First-principles data

Calculations on the gas-phase reaction Al(iPr-amd)(CH3)2 → Al(CH3)2 + iPr-amd (iPr-amd: N,N'-diisopropylacetamidinate) with a collision-limit estimate on ωB97M(2)//PBE0-D3(BJ) with Lindemann falloff (remark: not checked against measurements) yield an upper-limit log10 k (k in s⁻¹) at 300 °C with 100 Pa of N2 as bath gas of -26.5.